Simulation summary

Compound, Symmetry, Case, Functional, Typical Cu–Cu nearest-neighbor distance [Å], Typical interatomic distance from copper to the closest aluminum atom [Å], Typical Al–Al nearest-neighbor distance [Å]
tetragonal CuAl2 (copper dialuminide), I4/mcm, "random substitution of aluminum by copper, 9% of Al sites, equivalent to 6.2 per 100 total lattice sites", GGA-PBEsol, 2.36, 2.52, 2.70